We ran r²SCAN+D3(BJ)-ATM+SOC on silver tetrachloroaurate (AgAuCl$_4$) in C2/c, monoclinic (-1% biaxial strain in the (001) plane) and found that its elastic strain energy is 0.262 meV/atom and its ⟨σ$_∥$⟩ (tension positive) is -0.179 GPa.
When Hg$_4$CdSe$_2$Te$_3$ in Imm2, orthorhombic (+1% biaxial strain in the (010) plane, other dimensions held) is calculated with HSE, the elastic strain energy is 1.995 meV/atom and the ⟨σ$_∥$⟩ (tension positive) is 0.931 GPa.
When Cd4BeTe5 in R3m (-1% uniaxial strain along [0001]) is calculated with GGA-PBEsol, the elastic strain energy is 0.608 meV/atom and the tension-positive uniaxial stress is -0.611 GPa.
We ran GGA-PBEsol on ScAlCO in P6$_3$mc, hexagonal (-1.6% uniaxial strain along [1-100]) and found that its elastic strain energy is 3.028 meV/atom and its tension-positive uniaxial stress is -5.131 GPa.
We ran PET-OMat-S (machine-learned potential) on MnOsAl in P4/nmm, tetragonal (+2% uniaxial strain along [100]) and found that its elastic strain energy is 3.721 meV/atom and its tension-positive uniaxial stress is 4.483 GPa.
When SrZrSi$_2$O$_7$ in C2, monoclinic (-1% biaxial strain in the (001) plane) is calculated with GGA-PBEsol, the elastic strain energy is 1.579 meV/atom and the ⟨σ$_∥$⟩ (tension positive) is -1.974 GPa.
When K$_4$Cu$_4$SeS$_3$ in Imm2, orthorhombic (-2.4% biaxial strain in the (010) plane) is calculated with GGA-PBEsol, the elastic strain energy is 13.30 meV/atom and the ⟨σ$_∥$⟩ (tension positive) is -4.337 GPa.
We ran PET-OMat-S (machine-learned potential) on InGa$_2$P$_3$ in I$\bar{4}$m2, tetragonal (-1.2% biaxial strain in the (001) plane) and found that its elastic strain energy is 2.280 meV/atom and its ⟨σ$_∥$⟩ (tension positive) is -1.369 GPa.
We ran r²SCAN on BeZnS2 in P-4m2 (-1.5% uniaxial strain along [001]) and found that its elastic strain energy is 1.108 meV/atom and its tension-positive uniaxial stress is -1.357 GPa.
When Tl2ICl in Amm2 (-0.5% biaxial strain in the (001) plane) is calculated with rVV10, the elastic strain energy is 0.262 meV/atom and the ⟨σ$_∥$⟩ (tension positive) is -0.237 GPa.
When bismuthinite (bismuth sulfide) in Pnma, orthorhombic (+1.2% shear strain between [010] and [100]) is calculated with PET-OMat-S+D3(BJ) (machine-learned potential), the elastic strain energy is 0.291 meV/atom and the shear stress is 0.272 GPa.
We ran r²SCAN on Mg$_2$Zn$_3$S$_4$Te in R3m, rhombohedral (+1.5% biaxial strain in the (0001) plane, other dimensions held) and found that its elastic strain energy is 4.385 meV/atom and its ⟨σ$_∥$⟩ (tension positive) is 1.998 GPa.
We ran PET-OMAD-S (machine-learned potential) on CaCu4P2 in R-3m (+1% biaxial strain in the (0001) plane) and found that its elastic strain energy is 2.220 meV/atom and its ⟨σ$_∥$⟩ (tension positive) is 2.441 GPa.
When magnesium orthogermanate (Mg$_2$GeO$_4$) in Fd$\bar{3}$m, cubic (-3% uniaxial strain along [001]) is calculated with rigid-ion Morse (force field), the elastic strain energy is 5.148 meV/atom and the tension-positive uniaxial stress is -5.209 GPa.
We ran BEEF-vdW on GeBi$_4$Te$_7$ in P$\bar{3}$m1, trigonal (+1.5% shear strain between [1-100] and [0001]) and found that its elastic strain energy is 0.379 meV/atom and its shear stress is 0.231 GPa.
When rhombohedral tricalcium silicate in R3m, rhombohedral (+0.5% uniaxial strain along [0001]) is calculated with r²SCAN, the elastic strain energy is 0.154 meV/atom and the tension-positive uniaxial stress is 0.729 GPa.
When rock-salt tantalum carbide in Fm$\bar{3}$m, cubic (-1.6% biaxial strain in the (110) plane) is calculated with GGA-PBEsol (remark: doubtful), the elastic strain energy is 12.10 meV/atom.
We ran GFN1-xTB (tight binding) on rhombohedral graphite (C) in R-3m (-2.4% biaxial strain in the (0001) plane) and found that its elastic strain energy is 49.63 meV/atom and its ⟨σ$_∥$⟩ (tension positive) is -40.80 GPa.
We ran GGA-PBEsol on Al$_2$AsSb in P$\bar{4}$m2, tetragonal (-2.4% biaxial strain in the (001) plane) and found that its elastic strain energy is 9.145 meV/atom and its ⟨σ$_∥$⟩ (tension positive) is -2.390 GPa.
When LaFBr$_2$ in P6$_3$/mmc, hexagonal (-0.75% uniaxial strain along [11-20]) is calculated with r²SCAN+rVV10, the elastic strain energy is 0.360 meV/atom and the tension-positive uniaxial stress is -0.577 GPa.
We ran PET-OMat-S (machine-learned potential) on Ca2SF2 in P-3m1 (+4.5% shear strain between [0001] and [1-100]) and found that its elastic strain energy is 4.991 meV/atom and its shear stress is 1.975 GPa.
We ran r²SCAN on BeZnSe$_2$ in P$\bar{4}$m2, tetragonal (-2% uniaxial strain along [001]) and found that its elastic strain energy is 1.838 meV/atom and its tension-positive uniaxial stress is -1.495 GPa.
We ran r²SCAN on wurtzite MgSe in P63mc (+1.2% biaxial strain in the (11-20) plane) and found that its elastic strain energy is 1.732 meV/atom and its ⟨σ$_∥$⟩ (tension positive) is 0.913 GPa.
We ran LDA on rhombohedral BiAlO$_3$ (+4.5% shear strain between [1-100] and [11-20]) and found that its elastic strain energy is 6.803 meV/atom and its shear stress is 4.474 GPa.